At the GGA-PBEsol level, SnSi2O6 in C2/c, no. 15 (-0.5% equibiaxial strain in (100)) shows a lowest Γ-point phonon frequency excluding acoustic modes (imaginary reported as negative) of 113.4 1/cm, a one-third of the trace of the high-frequency dielectric tensor of 3.105 and a mean long-wavelength refractive index of 1.762.

According to GFN1-xTB (tight binding), GeBi2Te4 in I-4m2 has a lowest Γ-point phonon frequency excluding acoustic modes (imaginary reported as negative) of -188.6 1/cm.

At the PET-OMat-S+D3(BJ) (machine-learned potential) level, potassium copper chloride (K2CuCl4) in P4/mmm, no. 123 (remark: not the ground state) shows a lowest Γ-point phonon frequency excluding acoustic modes (imaginary reported as negative) of 67.11 1/cm.

At the MACE-MPA-0 (machine-learned potential) level, Fe3PtNi4 in P4/mmm shows a lowest Γ-point phonon frequency excluding acoustic modes (imaginary reported as negative) of 103.3 1/cm.

At the GGA-PBE level, lithium bismuth oxide (LiBiO3) in R-3c, no. 167 shows a lowest Γ-point phonon frequency excluding acoustic modes (imaginary reported as negative) of -154.6 1/cm.

At the r2SCAN+D4 level, ordered Ga0.5Al0.5Sb in Pmn21, no. 31 shows a lowest Γ-point phonon frequency excluding acoustic modes (imaginary reported as negative) of 57.57 1/cm.

At the GGA-PBEsol level, indium gallium oxide (InGaO3) in R3c, no. 161 (+3% biaxial strain in (0001), no Poisson relaxation) shows a lowest Γ-point phonon frequency excluding acoustic modes (imaginary reported as negative) of 120.9 1/cm.

According to LDA, ZnCdSSe in P3m1, no. 156 (at p = 6 GPa) has a lowest Γ-point phonon frequency excluding acoustic modes (imaginary reported as negative) of 29.72 1/cm.

At the CHGNet 0.3.0 (machine-learned potential) level, GaInPSb in Pmm2, no. 25 (-1% equibiaxial strain in (001)) (remark: doubtful: it relaxed to a cell whose proportions differ from the given one's by over 8%) shows a lowest Γ-point phonon frequency excluding acoustic modes (imaginary reported as negative) of 40.46 1/cm.

At the PBE+D3(BJ) level, MoWS3Se in P3m1, no. 156 (-0.5% equibiaxial strain in (0001)) shows a lowest Γ-point phonon frequency excluding acoustic modes (imaginary reported as negative) of 32.07 1/cm.

At the GGA-PBE level, ordered Mg0.75Cd0.25O in Pm-3m, no. 221 (fixed Mg3ZnO4 cell) shows a lowest Γ-point phonon frequency excluding acoustic modes (imaginary reported as negative) of 132.3 1/cm.

According to MACE-MPA-0 (machine-learned potential), lead zirconium hafnium oxide (Pb3ZrHf2O9) in P-3m1, no. 164 has a lowest Γ-point phonon frequency excluding acoustic modes (imaginary reported as negative) of -126.2 1/cm.